DFT results

## gas-phase oxidative addition IrCp(CO) + HI → IrHCpI(CO)
PW6B95-D3(BJ)//ωB97X-D3(BJ) results
remark: the same calculation in ωB97M-V missed its lab check on transition metals' reaction enthalpies; strong spin-orbit coupling is left out
heat of reaction ΔH at 298 K: -280.5 kJ mol⁻¹

## interstitial H at the interfaces of Si3N4 on both polar surfaces of GaN, in amorphous Si3N4, 2.5 Å from interface 2 with N-face GaN(000-1), bonded to 1 N in charge state +1 and to 1 Si in charge state -1
HISS results
remark: one site in one model; shallow levels aren't counted; its depth differs with its charge
q(EF = E_VBM), GaN: 1 e
lowest-energy charge state with the Fermi level at the GaN CBM: -1 e

## amorphous SiO2 with 4.1 OH per nm², band of the rock of CH3 bonded to C (mixed with the N-C stretch of CH2 bonded to C and N; the 3rd highest in wavenumber of 4 such; 2 modes per cell) at the reacting site after the step O-H* + Hf(NEtMe)4 → O-Hf(NEtMe)3* + HNEtMe, 1.5 nm² cell
rev-vdW-DF2 results
remark: not checked against measurements; one small patch, and a learned potential made the glass; the product may have lower forms
out-of-plane IR intensity per cell: 4.5 km/mol

## a-InZnO (In:Zn = 1:2), In atom (neighbours O at 2.14, 2.17, 2.19, 2.24, 2.25 and 2.36 Å; nearest metal In at 3.13 Å; 2.77 Å from the defect) at interstitial H (charge +1; as a hydroxyl; nearest metals Zn at 2.3 Å, Zn at 2.4 Å, In at 2.4 Å, Zn at 2.4 Å and In at 2.8 Å)
r2SCAN meta-GGA results
remark: not checked against measurements; a learned potential made the glass; without the cell's charged background, about 0.2 eV higher per unit of positive charge; with the core hole its sign may differ
initial-state In 1s core-level binding energy shift relative to the In average in the defect-free film: 0.33 eV
initial-state In 1s core-level binding energy shift relative to the same atom in the defect-free structure: 0.30 eV

## a-InGaO (In:Ga = 2:1), random atom, pristine
HSE06 ΔSCF on r²SCAN geometries results
remark: not checked against measurements; a learned potential made the glass
relative O 1s binding energy (O mean in the defect-free film set to zero), mean across the 3 sites with 2 In + 1 Ga coordination: -0.32 eV
relative O 1s binding energy (O mean in the defect-free film set to zero), mean across the 6 sites with 2 In + 2 Ga coordination: 0.62 eV
O 1s core-level shift (CLS) averaged over the 3 sites with 4 In as bonded neighbours and referenced to the mean O binding energy in the defect-free film: -0.36 eV

## the reaction CHCHCHCHC* → CHCHCHC* + CH* on Rh(111)
rev-vdW-DF2 results
remark: not checked against measurements
reaction energy relative to isolated adsorbed species, without coadsorbate interactions: 0.06 eV

## Cl-passivated Si(001)-(2×1) with rebonded SB step edges, reaction H2(g) + Cl* → H* + HCl(g) (exchange with a surface group; the two bonds swap partners) at a surface Si atom that is rebonded to a step, 4.73 nm² surface cell
ωB97M-V//r²SCAN+rVV10 with a CCSD(T) cluster correction results
remark: not checked against measurements
activation barrier from the adsorbed state: 2.19 eV
saddle-point energy relative to the separated reactants: 2.06 eV
Ea,rev (from adsorbed products): 1.35 eV

## aqueous conversion of [Mg(C4H4O6)(H2O)5] (octahedral, singlet, ligand bound by 1 carboxyl O, protonated at alcohol O ×2) to [Mg(C4H4O6)(H2O)3] (octahedral, singlet, ligand bound by 1 alcohol OH and 2 carboxyl O, protonated at alcohol O and coordinated alcohol O), balanced by liquid water; ligand, in any protonation state: L-tartrate
ωB97M-V/SMD//B3LYP-D4 with no outer waters results
remark: not checked against measurements
standard Gibbs energy change at 25 °C: -9.5 kJ mol⁻¹

## gaseous SiH2(OSiMe3), name: dihydrido(trimethylsiloxo)silicon
binary-encounter-Bethe (BEB) theory on Hartree-Fock orbitals with an ωB97M-V threshold results
remark: not checked against measurements
electron-impact ionisation rate coefficient for Maxwellian electrons at kT = 2 eV: 5e-16 m³/s
electron-impact ionisation rate coefficient for Maxwellian electrons at kT = 3 eV: 3.4e-15 m³/s
electron-impact ionisation rate coefficient for Maxwellian electrons at kT = 5 eV: 2.1e-14 m³/s
electron-impact ionisation rate coefficient for Maxwellian electrons at kT = 10 eV: 1.1e-13 m³/s

## aqueous [Ir(NH3)2(H2O)4] complex with a net charge of +4, octahedral, S = 1/2
ωB97M-V/SMD//B3LYP-D4 with 12 explicit outer waters results
remark: a ligand is largely a radical, so the oxidation state is only formal
total outer-water charge (IAO): 1.60 e

## RhAl (Pm-3m, no. 221), vacancies created by randomly removing Al atoms, Al-site fraction 12%, overall site fraction 6.1/100, no phonons, direction-averaged
PBEsol + Kubo-Greenwood results
remark: not checked against measurements; over 15% unsure, as the sampled cells differ; the extrapolation to zero broadening is over 20% unsure
residual electrical resistivity: 22.0 μΩ-cm
ρ_res/c (c = defect concentration): 3.6 μΩ cm per % of sites

## SiCl4(ads) on Si-terminated MoSi2(112), tetragonal phase
rev-vdW-DF2 results
ΔZPE of adsorption: 0.02 eV
net QTAIM charge on the adsorbate: -0.04 e
ΔΦ (after minus before adsorption) at one adsorbate per 1.24 nm²: -0.09 eV
highest-frequency harmonic mode of the adsorbate: 594 cm-1

## EtSH adsorbed on Ru(0001), with a quarter layer of O in hcp hollows (2×2), intact molecule, surface coverage 0.99 nm^-2
vdW-DF2 results
shortest S(adsorbate)-Ru(surface) bond length: 2.55 Å

## InAs (F-43m) with C replacing 3.12% of the As atoms (5.6×10²⁰ cm⁻³), without spin-orbit coupling, r2SCAN+rVV10 cell size and shape kept as before doping, periodically spaced neutral dopants
HSE06 on r²SCAN geometries results
remark: not checked against measurements
energy difference between the valence band edge and the Fermi level (Ev − EF): 0.183 eV
energy difference between the conduction band edge and the Fermi level (Ec − EF): 0.465 eV

## reactant complex of the gas-phase ligand exchange Rh(C2H4)2(acac) + AlH3 → RhH(C2H4)2 + AlH2(acac), singlet; acac: acetylacetonate
r²SCAN-D4//ωB97X-D3(BJ) results
remark: not checked against measurements
enthalpy change from the free reactants at 298 K: -80.7 kJ mol⁻¹

## amorphous In-Ga oxide (In:Ga = 1:2), O atom (bonded to 3 Ga; 2.85 Å from the defect) at an O vacancy (charge +2; the missing O was bonded to 2 In and 2 Ga; nearest metals In at 2.1 Å, Ga at 2.4 Å, Ga at 2.5 Å, In at 2.5 Å and Ga at 3.6 Å)
r2SCAN meta-GGA results
remark: not checked against measurements; a learned potential made the glass; without the cell's charged background, about 0.2 eV higher per unit of positive charge; with the core hole its sign may differ
initial-state O 1s core-level binding energy shift relative to the O average in the defect-free film: 0.07 eV
initial-state O 1s core-level binding energy shift relative to the same atom in the defect-free structure: 0.48 eV

## O atom elimination from PdO2 upon gas-phase electron capture to leave the PdO⁻ anion
B2GP-PLYP-D3(BJ)//ωB97X-D3(BJ) results
remark: not checked against measurements; a ground state's spin is unsure; spin-contaminated
thermochemical threshold at 0 K: 1.00 eV

## Fe–Ta pair (neutral atoms, isolated), lowest-energy state found, with respect to the isolated atoms
scalar-relativistic Hartree-Fock results
remark: not checked against measurements; lacks spin-orbit coupling, which matters here
pair interaction energy at an interatomic distance of 1 Å: 127.6 eV
pair interaction energy at an interatomic distance of 1.1 Å: 77.26 eV
pair interaction energy at an interatomic distance of 1.2 Å: 47.92 eV
pair interaction energy at an interatomic distance of 1.3 Å: 30.92 eV
pair interaction energy at an interatomic distance of 1.4 Å: 20.51 eV
pair interaction energy at an interatomic distance of 1.5 Å: 14.12 eV

## a-InGaZnO4 model prepared by cooling at 270 K/ps, Zn atom (bonded to 4 O at 1.89 to 1.99 Å), pristine, quenched model 2
r2SCAN meta-GGA results
remark: such values missed their lab check; a learned potential made the glass
⁶⁷Zn quadrupole coupling constant (C_Q): 20.5 MHz
ηQ: 0.13

## pristine α-Al2O3(0001), ordered monolayer of the phosphonic acid C6H6F9O3P (R-PO(OH)2 → RPO3H* + H*, R = 1H,1H,2H,2H-perfluorohexyl, H* on a surface anion)
BEEF-vdW on rev-vdW-DF2 geometries results
remark: not checked against measurements; a small difference, which magnifies errors; at one density or more, protons moved, so the layer isn't quite the equation's product; at one density or more, includes a rearrangement of the surface
differential reaction energy per molecule from 2.04 to 2.56 molecules/nm² (negative = favorable): -4.3 eV
differential reaction energy per molecule from 2.56 to 3.41 molecules/nm² (negative = favorable): -2.1 eV

## δ-Ni2Si
TASK results
remark: not checked against measurements
G/A (ballistic) across (111): 0.674 ×10¹⁵ S/m²
ballistic conductance per area, mean over all planes: 0.662 ×10¹⁵ S/m²

## a-InGaO (In:Ga = 1:5), 108 O atoms, pristine, quenched model 1
r2SCAN meta-GGA results
remark: such values missed their lab check; a learned potential made the glass
site-averaged absolute value of C_Q for ¹⁷O (all O sites): 4.79 MHz
mean absolute ¹⁷O quadrupolar coupling constant C_Q over the 91 sites coordinated by 3 metal atoms: 5.18 MHz
mean absolute ¹⁷O quadrupolar coupling constant C_Q over the 16 sites coordinated by 4 metal atoms: 2.50 MHz

## bare monoclinic WO3(001), ordered monolayer of the alcohol C12H26O (R-OH → RO* + H*, R = dodecyl, H* on a surface anion), 3.69 molecules per nm², 2 per cell
optB88-vdW on rev-vdW-DF2 geometries results
remark: this kind of calculation missed its lab check; such changes were mostly too negative; protons moved, so the layer isn't quite the equation's product
coating-induced work function change Δφ from the vacuum level shift under flat-band conditions: -2.00 eV

## reaction Mo(cyclo[CCHCHCHCH])(Cp)* → Mo(Cp)* + cyclo[CCHCHCHCH]* on Mo(110)
harmonic transition-state theory on RPBE//rev-vdW-DF2 results
log10 kf(200 °C) in s⁻¹: 4.6
log10 kf(300 °C) in s⁻¹: 6.0
log10 kf(400 °C) in s⁻¹: 7.0
lg(k_rev/s⁻¹) at 300 °C, site-normalised, unit coverages: 10.9